BLYP predicts that a neutral vacancy on the Hg sublattice (site 2 of 2) in trigonal CdHgZnS3 (space group P3m1) (supercell size: 36 atoms) (remark: doubtful: the moment doesn't fit the electron count, so bands are partly filled on this k-mesh) has a net spin magnetisation per cell of 0.678 μ_B and a maximum site-projected spin moment of 0.104 μ_B. mBJ predicts that substitutional W on the Nb site in monoclinic yttrium niobate (YNbO4) (space group P2/c) (substitution level 1/4) has a net spin magnetisation per cell of 1 μ_B and a maximum site-projected spin moment of 0.805 μ_B. DFT (LDA) predicts that substitutional Cl on the S site (next to 3 W) in hexagonal WMoS4 (space group P-6m2) (substitution level 1/16) (remark: doubtful) has a net spin magnetisation per cell of 0.000 μ_B and a maximum site-projected spin moment of 0.000 μ_B. PBE+D3(BJ) gives a neutral vacancy on the W sublattice (site 2 of 4) in trigonal W4Se7Te (space group P3m1) (supercell size: 36 atoms) a net spin magnetisation per cell of 0.044 μ_B and a maximum site-projected spin moment of 0.005 μ_B. WC predicts that substitutional Fe on the Ga site (site 2 of 3) in monoclinic In2Ga3PAs4 (space group Cm) (substitution level 1/9) (remark: doubtful: the moment doesn't fit the electron count, so bands are partly filled on this k-mesh) has a net spin magnetisation per cell of 4.482 μ_B and a maximum site-projected spin moment of 3.111 μ_B. DFT-PBEsol predicts that Al substituting for Ge (site 2 of 2) in GeSi2 (space group P3m1) (1 in 8) (remark: doubtful) has a net spin magnetisation per cell of 0.000 μ_B and a maximum site-projected spin moment of 0.000 μ_B. DFT-PBE gives a neutral Sr vacancy in Sr2LaRuO6 (space group R-3) (30-atom cell) (remark: not the ground state) a net spin magnetisation per cell of 7 μ_B and a maximum site-projected spin moment of 1.650 μ_B. PBE0 predicts that substitutional Zn on the In site in beta-indium monoselenide (space group P63/mmc) (substitution level 1/16) (remark: doubtful) has a net spin magnetisation per cell of 0.500 μ_B and a maximum site-projected spin moment of 0.045 μ_B. rev-vdW-DF2 predicts that a neutral vacancy on the Sb sublattice (site 2 of 3) in trigonal GeBiSb3Te7 (space group P3m1) (supercell size: 36 atoms) (remark: doubtful) has a net spin magnetisation per cell of 0.004 μ_B and a maximum site-projected spin moment of 0.000 μ_B. DFT-PBEsol predicts that substitutional Ca on the K site in tetragonal K2MgH4 (space group I4/mmm) (biaxial ε_∥ = +3.6% on (001), doping level 1/18) (remark: doubtful) has a net spin magnetisation per cell of 0.121 μ_B and a maximum site-projected spin moment of 0.003 μ_B. DFT-PBE predicts that Ag substituting for Ca (6-fold site) in Ca2AsCl (space group P3m1) (under +1.5% of biaxial strain in the (0001) plane (on the ordered crystal's own axes), 1 in 18) (remark: doubtful) has a net spin magnetisation per cell of 0.988 μ_B. DFT-r2SCAN predicts that Ag substituting for Mg (site 1 of 2) in MgS (space group P63mc) (1 in 16) has a net spin magnetisation per cell of 1 μ_B and a maximum site-projected spin moment of 0.215 μ_B. rev-vdW-DF2 predicts that substitutional Cl on the Te site (site 1 of 3) in trigonal TiMoSeTe3 (space group P3m1) (Cl doping level: 16.7%) (remark: doubtful) has a net spin magnetisation per cell of 0.927 μ_B and a maximum site-projected spin moment of 0.669 μ_B. PBE+D3 gives substitutional C on the N site (site 3 of 3) in orthorhombic BaSi6N8 (space group Imm2) (substitution level 1/16) a net spin magnetisation per cell of 1 μ_B and a maximum site-projected spin moment of 0.779 μ_B. DFT-r2SCAN predicts that a neutral Al vacancy in AlN (space group F-43m) (54-atom cell) has a net spin magnetisation per cell of 3 μ_B and a maximum site-projected spin moment of 0.480 μ_B. RPBE gives N substituting for O (4-fold site) in InAl3O6 (space group R3) (8.33% N) a net spin magnetisation per cell of 0.998 μ_B and a maximum site-projected spin moment of 0.511 μ_B.